Computed values

At the SevenNet-l3i5 (machine-learned potential) level, YbPtSb (space group F-43m, #216) shows a longitudinal sound velocity vl (polycrystalline) of 3.252 km/s, a polycrystalline transverse sound velocity of 1.546 km/s and a Debye temperature ΘD from the average sound velocity of 178.9 K.
At the DFT (r2SCAN) level, Li2MnCl4 (space group Cmmm, #65) shows a longitudinal sound velocity vl (polycrystalline) of 4.354 km/s, a polycrystalline transverse sound velocity of 2.524 km/s and a Debye temperature ΘD from the average sound velocity of 308.3 K.
At the SevenNet-l3i5 (machine-learned potential) level, MnRhCoGa (space group F-43m) shows a longitudinal sound velocity vl (polycrystalline) of 4.500 km/s, a polycrystalline transverse sound velocity of 1.583 km/s and a Debye temperature ΘD from the average sound velocity of 227.8 K.
According to DFT (PBEsol), Ni2MnFe (space group Pmmm, #47) (3 + 3 superlattice) (remark: doubtful) has a longitudinal sound velocity vl (polycrystalline) of 5.992 km/s, a polycrystalline transverse sound velocity of 3.411 km/s and a Debye temperature ΘD from the average sound velocity of 509.5 K.